DFT results

Task: estimate the r2SCAN result for AgGa3As2Se2 (P-4m2) (at 600 K).
Answer: median phonon MFP for thermal transport 5.0 nm, median phonon group velocity (heat-carrying modes) 1.7 km/s and κ-weighted median phonon relaxation time 3.0 ps